Q: What does LAK ΔSCF on r2SCAN geometries give for a Ga atom (with a share of the trapped electrons; neighbours O at 1.91, 2.01, 2.01, 2.09 and 2.13 Å; nearest metal Ga at 2.73 Å; 1.72 Å from the defect) at an O vacancy (charge 0; the missing O was bonded to 4 Ga; nearest metals Ga at 1.2 Å, Ga at 1.7 Å, Ga at 2.2 Å, Ga at 2.5 Å and Ga at 3.5 Å) in amorphous Ga2O3 (remark: not checked against measurements; a learned potential made the glass)?
A: The core-level Ga 2p binding-energy shift (relative to its element's mean in the defect-free film) is -0.53 eV.

Task: estimate the HSE06 ΔSCF on r2SCAN geometries result for a metal with a share of the trapped electrons at interstitial H (charge -1; with two electrons trapped on metals) in amorphous indium gallium zinc oxide with an atomic ratio of In:Ga:Zn = 1:1:2 (remark: not checked against measurements; a learned potential made the glass; without the cell's charged background, about 0.2 eV higher per unit of positive charge; some sites may ionize in a larger cell; some sites aren't minima in HSE06; most sites include a lasting rearrangement of the glass; most sites are probably less stable than at charge +1).
Answer: core-level Ga 2p binding-energy shift (relative to its element's mean in the defect-free film, mean over 8 sites where that is Ga) -0.64 eV, core-level Ga 2p binding-energy shift (relative to its element's mean in the defect-free film, lowest of 8 sites where that is Ga) -0.81 eV and core-level Ga 2p binding-energy shift (relative to its element's mean in the defect-free film, highest of 8 sites where that is Ga) -0.53 eV

Q: What does HSE06 ΔSCF on r2SCAN geometries give for a Ga atom (with a share of the trapped electrons; neighbours O at 1.88, 1.95 and 1.98 Å; nearest metal Ga at 2.52 Å; 1.64 Å from the defect) at an O vacancy holding one H (charge -1; as H on metal; the missing O was bonded to 2 Ga and 1 Zn; nearest metals Ga at 1.5 Å, Ga at 1.6 Å, Zn at 2.0 Å, Ga at 3.5 Å and Zn at 3.5 Å) in amorphous indium gallium zinc oxide with an atomic ratio of In:Ga:Zn = 1:3:2 (remark: not checked against measurements; a learned potential made the glass; metals trap two of the electrons, and in HSE06 such forms are almost never as stable as charge +1; without the cell's charged background, about 0.2 eV higher per unit of positive charge)?
A: The core-level Ga 2p binding-energy shift (relative to its element's mean in the defect-free film) is -0.34 eV.

Q: What does r2SCAN ΔSCF give for a Ga atom (with a share of the trapped electrons; neighbours O at 1.86 and 1.98 Å; H at 1.63 Å; nearest metal Ga at 2.56 Å; 1.62 Å from the defect) at an O vacancy with one H 2.9 Å away (charge -1; as H on metal; the missing O was bonded to 3 Ga; the metals nearest to the vacant site are Ga at 1.5 Å, Ga at 1.6 Å, Ga at 2.1 Å, Ga at 3.1 Å and Ga at 3.5 Å) in amorphous Ga-Zn mixed oxide with a molar Ga-to-Zn ratio of 5:1 (remark: not checked against measurements; a learned potential made the glass; metals trap two of the electrons; without the cell's charged background, about 0.2 eV higher per unit of positive charge)?
A: The core-level Ga 2p binding-energy shift (relative to its element's mean in the defect-free film) is -0.59 eV.

Task: estimate the PBEsol ΔSCF on HSE06 geometries result for a Ga atom (bonded to 4 N at 1.92 to 2.02 Å; 2.4 Å from the defect's centre; 3.5 Å into the GaN from the interface at the Ga face (0001) of GaN) at interstitial H (charge +1; 1.3 Å into the GaN from the interface at the Ga face (0001) of GaN) in a stack of Al2O3 on GaN(0001) (remark: atoms' shifts narrowly missed their lab check; one small model of the interface; the glass has partly ordered).
Answer: core-level Ga 2p binding-energy shift (relative to the mean line inside the GaN without the defect) 0.48 eV, initial-state part of the Ga 2p shift (relative to the mean line inside the GaN without the defect) 0.43 eV and final-state (screening) part of the Ga 2p shift (relative to the mean line inside the GaN without the defect) 0.05 eV

Task: estimate the PBEsol ΔSCF on HSE06 geometries result for a Ga atom (bonded to 3 N at 1.90 Å; 2.1 Å from the defect's centre; 0.9 Å into the GaN from the interface at the Ga face (0001) of GaN) at an N vacancy with added H (charge +2; 1.4 Å into the GaN from the interface at the Ga face (0001) of GaN) in a stack of coherently strained Al0.25Ga0.75N on GaN(0001) (remark: atoms' shifts narrowly missed their lab check; one small model of the interface; the alloy is an ordered stand-in; the passivant doesn't stay bonded at the defect).
Answer: core-level Ga 2p binding-energy shift (relative to the mean line inside the GaN without the defect) 1.27 eV, initial-state part of the Ga 2p shift (relative to the mean line inside the GaN without the defect) 1.46 eV and final-state (screening) part of the Ga 2p shift (relative to the mean line inside the GaN without the defect) -0.19 eV

Task: estimate the r2SCAN ΔSCF result for substitutional Ag on the Ga site in CuAu-I ordered In0.5Ga0.5As in P-4m2 (In and Ga in alternate (001) planes (the real alloy is mostly random), charge -2, atom: Ga with 4 As at 2.41 to 2.50 Å, 4.2 Å from the defect) (remark: such values missed their lab check, which had only other elements; one k-point can split like atoms by about 0.3 eV).
Answer: core-level Ga 2p binding-energy shift (relative to the perfect crystal) -0.55 eV, initial-state part of the Ga 2p shift (relative to the perfect crystal) -0.53 eV and final-state (screening) part of the Ga 2p shift (relative to the perfect crystal) -0.02 eV

Q: What does HSE06 ΔSCF on r2SCAN geometries give for a Ga atom (neighbours O at 1.87, 1.90, 1.96 and 1.98 Å; H at 1.61 Å; nearest metal Ga at 2.75 Å; 1.61 Å from the defect) at an O vacancy with two H 3.9 and 4.1 Å away (charge 0; as two H on metals; the missing O was bonded to 3 Ga; the metals nearest to the vacant site are Ga at 2.1 Å, Ga at 2.1 Å, Ga at 2.8 Å, Ga at 2.9 Å and Ga at 2.9 Å) in amorphous In-Ga oxide (In:Ga = 1:5) (remark: not checked against measurements; a learned potential made the glass; includes a lasting rearrangement of the glass)?
A: The core-level Ga 2p binding-energy shift (relative to its element's mean in the defect-free film) is -0.70 eV.

Task: estimate the HSE06 ΔSCF result for a Ga atom (bonded to 2 N at 1.89 to 1.95 Å and 2 O at 1.96 to 2.00 Å; 2.0 Å from the defect's centre; 0.8 Å into the GaN from the interface at the Ga face (0001) of GaN) at an N vacancy (charge +1; 1.3 Å into the GaN from the interface at the Ga face (0001) of GaN) in a stack of SiO2/GaN stack with interfaces on the polar GaN faces (remark: atoms' shifts narrowly missed their lab check; one small model of the interface; atoms move off their sites).
Answer: core-level Ga 2p binding-energy shift (relative to the mean line inside the GaN without the defect) 1.51 eV

Q: What does LAK ΔSCF on r2SCAN geometries give for a Ga atom (neighbours O at 1.78, 1.87, 1.87 and 1.94 Å; nearest metal Zn at 2.83 Å; 1.91 Å from the defect) at an O vacancy (charge +2; the missing O was bonded to 3 Ga; nearest metals Ga at 1.7 Å, Ga at 1.9 Å, Ga at 2.5 Å, Ga at 3.3 Å and Zn at 3.3 Å) in amorphous Ga-Zn mixed oxide with a molar Ga-to-Zn ratio of 2:1 (remark: not checked against measurements; a learned potential made the glass; includes a lasting rearrangement of the glass; without the cell's charged background, about 0.2 eV higher per unit of positive charge)?
A: The core-level Ga 2p binding-energy shift (relative to its element's mean in the defect-free film) is 0.28 eV.

Q: What does PBEsol ΔSCF on r2SCAN geometries give for a complex of substitutional O on the P site and substitutional Si on the Ga site in cubic GaP (charge 0, atom: Ga with 1 O at 1.97 Å and 3 P at 2.33 to 2.45 Å, 2.0 Å from the defect) (remark: such values missed their lab check, which had only other elements; one k-point can split like atoms by about 0.3 eV)?
A: The core-level Ga 2p binding-energy shift (relative to the perfect crystal) is 0.33 eV.

Q: What does r2SCAN ΔSCF give for the nearest metal to an H on metal at an O vacancy holding two H (charge +2) in amorphous Ga-Zn mixed oxide with a molar Ga-to-Zn ratio of 1:5 (remark: not checked against measurements; a learned potential made the glass; without the cell's charged background, about 0.2 eV higher per unit of positive charge; some sites include a lasting rearrangement of the glass)?
A: The core-level Ga 2p binding-energy shift (relative to its element's mean in the defect-free film, mean over 4 sites where that is Ga) is 0.30 eV, the core-level Ga 2p binding-energy shift (relative to its element's mean in the defect-free film, lowest of 4 sites where that is Ga) is 0.13 eV and the core-level Ga 2p binding-energy shift (relative to its element's mean in the defect-free film, highest of 4 sites where that is Ga) is 0.45 eV.

Task: estimate the PBEsol ΔSCF on HSE06 geometries result for a Ga atom (bonded to 3 O at 1.76 to 1.80 Å; 1.8 Å from the defect's centre; 2.7 Å into the amorphous InGaZn4O7 from the interface) at an O vacancy (charge +2; 2.0 Å into the amorphous InGaZn4O7 from the interface) in a stack of a-HfO2 on a-InGaZn4O7 (remark: atoms' shifts narrowly missed their lab check; one small model of the interface; includes a wider rearrangement of the stack; atoms move off their sites).
Answer: core-level Ga 2p binding-energy shift (relative to the mean line inside the amorphous InGaZn4O7 without the defect) 0.57 eV, initial-state part of the Ga 2p shift (relative to the mean line inside the amorphous InGaZn4O7 without the defect) 0.66 eV and final-state (screening) part of the Ga 2p shift (relative to the mean line inside the amorphous InGaZn4O7 without the defect) -0.09 eV

Q: What does r2SCAN ΔSCF give for a Ga atom (neighbours O at 1.86, 1.86, 1.91 and 2.11 Å; H at 1.63 Å; nearest metal Zn at 2.97 Å; 1.63 Å from the defect) at an O vacancy holding one H (charge -1; as H on metal; the missing O was bonded to 1 In, 2 Ga and 1 Zn; nearest metals Ga at 1.6 Å, Ga at 1.8 Å, Zn at 2.5 Å, In at 2.8 Å and Ga at 3.3 Å) in amorphous In-Ga-Zn oxide (In:Ga:Zn = 2:3:1) (remark: not checked against measurements; a learned potential made the glass; metals trap two of the electrons, and in HSE06 such forms are almost never as stable as charge +1; without the cell's charged background, about 0.2 eV higher per unit of positive charge)?
A: The core-level Ga 2p binding-energy shift (relative to its element's mean in the defect-free film) is -0.60 eV.

Q: What does HSE06 ΔSCF give for a Ga atom (bonded to 3 O at 1.82 to 1.96 Å and 1 N at 1.91 Å; bonded to the added N; 4.1 Å into the amorphous InGaZnO4 from the interface) at an O vacancy with added N (charge +1; 2.2 Å into the amorphous InGaZnO4 from the interface) in a stack of amorphous SiO2 on amorphous InGaZnO4 (model 2) (remark: atoms' shifts narrowly missed their lab check; one small model of the interface; includes a wider rearrangement of the stack; atoms move off their sites)?
A: The core-level Ga 2p binding-energy shift (relative to the mean line inside the amorphous InGaZnO4 without the defect) is 0.37 eV.

Task: estimate the HSE06 ΔSCF on r2SCAN geometries result for a complex of substitutional Ga on the Zr site and substitutional Ga on the Zr site in monoclinic ZrO2 in P21/c (charge -2, atom: Ga with 5 O at 1.92 to 2.06 Å, part of the defect) (remark: such values missed their lab check, which had only other elements).
Answer: core-level Ga 2p binding-energy shift (relative to Ga on Zr's site at charge -1) -0.12 eV

Task: estimate the HSE06 ΔSCF on r2SCAN geometries result for a complex of substitutional Si on the As site and substitutional Te on the As site in zinc-blende GaAs (charge 0, atom: Ga with 1 Si at 2.36 Å, 2 As at 2.44 Å and 1 Te at 2.71 Å, 2.4 Å from the defect) (remark: such values missed their lab check, which had only other elements; one k-point can split like atoms by about 0.3 eV).
Answer: core-level Ga 2p binding-energy shift (relative to the perfect crystal) -0.14 eV

Task: estimate the LAK ΔSCF on r2SCAN geometries result for a Ga atom (neighbours O at 1.86, 1.89 and 1.90 Å; H at 1.57 Å; nearest metal In at 3.00 Å; 1.57 Å from the defect) at an O vacancy holding one H (charge -1; as H on metal; the missing O was bonded to 2 In, 1 Ga and 1 Zn; nearest metals In at 1.7 Å, Ga at 2.0 Å, In at 2.4 Å, Zn at 2.7 Å and Zn at 3.4 Å) in amorphous InGaZnO4 of low density (4.75 g/cm³) (remark: not checked against measurements; a learned potential made the glass; it may ionize in a larger cell; metals trap two of the electrons, and in HSE06 such forms are almost never as stable as charge +1; without the cell's charged background, about 0.2 eV higher per unit of positive charge).
Answer: core-level Ga 2p binding-energy shift (relative to its element's mean in the defect-free film) 0.12 eV

Q: What does LAK ΔSCF on r2SCAN geometries give for a Ga atom (with a share of the trapped electrons; neighbours O at 1.88, 1.88 and 1.89 Å; nearest metal In at 2.61 Å; 3.06 Å from the defect) at interstitial H (charge -1; as a hydroxyl; nearest metals Ga at 2.3 Å, In at 2.5 Å, In at 2.5 Å, In at 2.8 Å and Ga at 3.1 Å) in amorphous In-Ga mixed oxide with a molar In-to-Ga ratio of 1:2 (remark: not checked against measurements; a learned potential made the glass; metals trap two of the electrons, and in HSE06 such forms are almost never as stable as charge +1; includes a lasting rearrangement of the glass; without the cell's charged background, about 0.2 eV higher per unit of positive charge)?
A: The core-level Ga 2p binding-energy shift (relative to its element's mean in the defect-free film) is -0.59 eV.

Q: What does HSE06 ΔSCF on r2SCAN geometries give for a metal with a share of the trapped electrons at an O vacancy (charge 0) in amorphous indium gallium zinc oxide with an atomic ratio of In:Ga:Zn = 4:1:1 (remark: not checked against measurements; a learned potential made the glass; some sites aren't minima in HSE06)?
A: The core-level Ga 2p binding-energy shift (relative to its element's mean in the defect-free film, mean over 8 sites where that is Ga) is -0.42 eV, the core-level Ga 2p binding-energy shift (relative to its element's mean in the defect-free film, lowest of 8 sites where that is Ga) is -0.94 eV, the core-level Ga 2p binding-energy shift (relative to its element's mean in the defect-free film, highest of 8 sites where that is Ga) is -0.10 eV and the scatter (1σ) of the core-level Ga 2p binding-energy shift (over 8 sites where that is Ga) is 0.27 eV.

Task: estimate the r2SCAN ΔSCF result for a vacancy of Ga next to a vacancy of Sb in zinc-blende GaSb in F-43m (charge -2, atom: Ga with 3 Sb at 2.61 to 2.62 Å, 3.2 Å from the defect) (remark: such values missed their lab check, which had only other elements; one k-point can split like atoms by about 0.3 eV; less sure, as charge may have moved towards the hole).
Answer: core-level Ga 2p binding-energy shift (relative to the perfect crystal) 0.15 eV and final-state (screening) part of the Ga 2p shift (relative to the perfect crystal) -0.10 eV

Q: What does HSE06 ΔSCF on r2SCAN geometries give for the metal atom (of those within 4 Å) whose 1s level changes most at interstitial H (charge +1) in amorphous In-Ga mixed oxide with a molar In-to-Ga ratio of 3:1 (remark: not checked against measurements; a learned potential made the glass; without the cell's charged background, about 0.2 eV higher per unit of positive charge; some sites aren't minima in HSE06; some sites include a lasting rearrangement of the glass)?
A: The core-level Ga 2p binding-energy shift (relative to its element's mean in the defect-free film, mean over 8 sites where that is Ga) is 0.24 eV, the core-level Ga 2p binding-energy shift (relative to its element's mean in the defect-free film, lowest of 8 sites where that is Ga) is 0.01 eV, the core-level Ga 2p binding-energy shift (relative to its element's mean in the defect-free film, highest of 8 sites where that is Ga) is 0.75 eV, the core-level Ga 2p binding-energy shift (relative to its element's mean in the defect-free film, mean over the 4 sites where it's bonded to 4 O) is 0.31 eV and the core-level Ga 2p binding-energy shift (relative to its element's mean in the defect-free film, mean over the 3 sites where it's bonded to 5 O) is 0.19 eV.